evGW0@r2SCAN predicts that C4H4Br2 in P-1, triclinic has a calculated energy band gap of 5.55 eV.
DFT-r2SCAN gives PbTaNO2 in Imma, orthorhombic (keeping the BaTaNO2 lattice) (remark: doubtful) a me* of 0.43 m_e.
rVV10 predicts that C19Cr2Fe3O19Sb2 in P-1, triclinic (remark: doubtful: the cell isn't fully relaxed) has a directional harmonic mean hole mass ⟨1/mh*⟩⁻¹ of 4.081 m_e.
DFT-r2SCAN predicts that SrCoNi3O8 in R-3m, rhombohedral (remark: without LO-TO splitting) has a highest Γ-point phonon frequency of 636 cm⁻¹.
DFT-PBEsol gives Ca2GeO4 in I4/mmm (at 16 GPa) a C33 of 415.9 GPa, a C44 of 94.86 GPa, a Poisson's ratio νH in the Hill approximation of 0.283, a longitudinal wave velocity of the polycrystalline aggregate of 8.716 km s⁻¹, a transverse sound velocity vt of the polycrystalline aggregate of 4.793 km s⁻¹ and a Debye characteristic temperature from elastic data of 722.7 K.
DFT-r2SCAN predicts that Na2SrSnSe4 in I-42m, tetragonal has a calculated energy band gap of 2.29 eV.
DFT-r2SCAN predicts that LiCdPS4 in I-4, tetragonal has a me* of 1.42 m_e.
DFT-PBEsol gives Li2RaSiSe4 in I-42m, tetragonal (keeping the Li2RaGeSe4 lattice) a G_VRH of 17.08 GPa, a modulus of elasticity (Hill average) of 43.78 GPa, a C11 of 57.60 GPa, a C12 of 27.90 GPa and a C13 of 21.97 GPa.
LAK predicts that Rb2LiAlH6 in Fm-3m has a calculated energy band gap of 3.06 eV.
DFT-r2SCAN predicts that Y5NbZn6 in Immm has a DOS near EF (about ±0.4 eV) of 0.734 states/eV per atom.
DFT-PBEsol predicts that Co2Ni2AgAl5 in P2/m, monoclinic (at 4 GPa) has a DOS near EF (about ±0.2 eV) of 0.502 states/eV per atom.
MS-PBEl predicts that Sr3PbHf2O9 in P-3m1, trigonal has a heat of formation of -2.74 eV atom⁻¹.
r2SCAN+rVV10 gives Mo2Re2S3Te5 in P3m1 (at 1.5 GPa) an atomic volume of 21.8 Å^3/atom.
DFT (LDA) predicts that HfZrVTe6 in R3, rhombohedral has a total magnetic moment per atom of 0.16 μB per atom.
DFT-r2SCAN predicts that MgZn5Se6 in R3, rhombohedral has an atomic volume of 23.3 Å^3/atom.
SevenNet-l3i5 (machine-learned potential) gives Al6NP4As in P3m1, trigonal (remark: without LO-TO splitting) a highest Γ-point phonon frequency of 633 cm⁻¹.